{"formula": "rhombohedral Al5P2As2Sb", "sg": "R3m, No. 160", "xc": "rVV10", "formation energy from the elements [eV/atom]": -0.5}
{"formula": "tetragonal magnesium cadmium lead phosphide MgCdPb2P4", "sg": "I-4, No. 82", "xc": "LDA", "remark": "doubtful: it includes the strain energy of another functional's geometry", "formation energy from the elements [eV/atom]": 0.0}
{"formula": "Zn2Ge3O8", "sg": "C2/m", "xc": "MACE-MPA-0+D3(BJ) (machine-learned potential)", "formation energy from the elements [eV/atom]": -1.8}
{"formula": "orthorhombic tin germanide Sn3Ge2", "sg": "Imm2, No. 44", "xc": "BEEF-vdW", "formation energy from the elements [eV/atom]": 0.0}